DFT results

V5Fe6Ga in Immm
functional: r2SCAN meta-GGA
plasma frequency ωp: 3.13 eV
√⟨v_F²⟩: 2.17 ×10⁵ m/s
ρλ: 12.3 ×10⁻¹⁶ Ω m²
ωp,min: 2.63 eV
largest principal plasma frequency: 3.50 eV
electrical resistivity times electron mean free path (ρ·λ) for transport along the best axis: 10.9 ×10⁻¹⁶ Ω m²

AuIn2 in Fm-3m
functional: r2SCAN meta-GGA
plasma frequency ωp: 7.64 eV
√⟨v_F²⟩: 12.7 ×10⁵ m/s
ρλ: 11.1 ×10⁻¹⁶ Ω m²

MgZr6Bi in Amm2
functional: r2SCAN meta-GGA
plasma frequency ωp: 2.20 eV
√⟨v_F²⟩: 2.18 ×10⁵ m/s
ρλ: 25.1 ×10⁻¹⁶ Ω m²
ωp,min: 1.71 eV
largest principal plasma frequency: 2.77 eV
electrical resistivity times electron mean free path (ρ·λ) for transport along the best axis: 16.8 ×10⁻¹⁶ Ω m²

Zr6RhN in P-1
functional: r2SCAN meta-GGA
plasma frequency ωp: 2.62 eV
√⟨v_F²⟩: 2.79 ×10⁵ m/s
ρλ: 21.6 ×10⁻¹⁶ Ω m²
ωp,min: 2.20 eV
largest principal plasma frequency: 3.09 eV
electrical resistivity times electron mean free path (ρ·λ) for transport along the best axis: 16.2 ×10⁻¹⁶ Ω m²